Simulation summary

crystal & space group & functional & result \\
\hline
Cs3SrCr2Br9 & P-3m1 & r²SCAN+U+rVV10 & average Cs Bader charge 0.86 e; average Sr Bader charge 1.55 e; average Cr Bader charge 1.28 e; average Br Bader charge -0.74 e \\
AgBaBi$_2$ & P4/nmm & r²SCAN+rVV10 & atomic volume 32.0 Å³/atom \\
CsTl3Po2 & Immm & r²SCAN+rVV10 & Cs 5p PDOS per atom integrated over occupied states 5.9; occupied Cs 5p band centre relative to the VBM -9.48 eV; Tl 6s PDOS per atom integrated over occupied states 1.8; occupied Tl 6s band centre relative to the VBM -5.67 eV; Tl 6p PDOS per atom integrated over occupied states 1.2; occupied Tl 6p band centre relative to the VBM -3.24 eV \\
C$_8$H$_5$ClO$_3$ & P2$_1$/c & r²SCAN+rVV10 & electron density-of-states effective mass 12 m₀; CB effective density of states at room temperature 9.8e+20 cm^-3; ΔE to next CB 0.00 eV; hole mass 9.5 m₀; density of states effective mass of holes 10 m₀; effective density of states in the valence band at room temperature 8e+20 cm^-3 \\
F$_{10}$I$_6$Rb$_6$Sn$_5$ & C2/m & r²SCAN+rVV10 shifted to the HSE06 gap & static refractive index n(0) 2.04; high-frequency dielectric constant 4.15; real part of the complex refractive index at 589 nm 2.58; birefringence in the long-wavelength limit 0.242; Δn(589 nm) 1.337; photon energy hν at the 1 per micron onset of direct absorption 2.15 eV \\
CoPTi & P2$_1$/m & r²SCAN & calculated bandgap 0.00 eV \\
In2UBr4Cl2 & C2/m & HSE06 & calculated bandgap 2.84 eV \\
MFM-300(V(IV)) (C$_{16}$H$_6$O$_{10}$V$_2$) & - & r²SCAN+rVV10 & effective density of states in the valence band at room temperature 1.4e+20 cm^-3; splitting between the top valence band and the next same-spin band 0.25 eV; energy separation between the spin-up and spin-down valence-band maxima 1.30 eV \\
BaAg₂GaS₄ & I222 & r²SCAN & S quadrupolar coupling constant C$_Q$ (absolute value) 19.0 MHz; position of the highest-frequency peak in the sulfur NQR spectrum 9.59 MHz \\
FeO$_6$PaV$_2$ & P1 & r²SCAN+U & effective hole mass along a direction tilted 21° from the normal to the b–c plane 7.5 m₀; hole mass 7° off [011] 38 m₀ \\
iron(III) phosphate & P2$_1$/c & r²SCAN+U & effective hole mass along a direction tilted 3° from the normal to the b–c plane 8.8 m₀; b-axis hole effective mass 13 m₀; effective mass of holes at 3° to the c-axis 32 m₀ \\
CaO$_6$TaU & P$\bar{3}$1c & r²SCAN+U & atomic volume 14.3 Å³/atom \\
CaCuSbSe₃ & P2₁/m & r²SCAN shifted to the HSE06 gap & refractive index for 589 nm light polarised at an angle of 16° to the a-axis 3.77; n(589 nm) at 27° from c 4.03; refractive index n along [010] at λ = 589 nm 4.09 \\
La2Mg3Pd2Al & Cm & r²SCAN & small-sphere absorption in water over the 400–700 nm range 19 μm²/μm³; small-sphere absorption in water over the 700–1350 nm range 5.3 μm²/μm³ \\
FeO$_6$PbPt & P$\bar{3}$ & HSE06 & calculated bandgap 0.96 eV \\
N$_6$PuSr$_3$Th$_2$ & C2/m & r²SCAN & effective electron mass in the a direction 1.1 m₀; effective mass of electrons along the crystallographic b axis 2.1 m₀; electron effective mass perpendicular to the ab plane 3.3 m₀ \\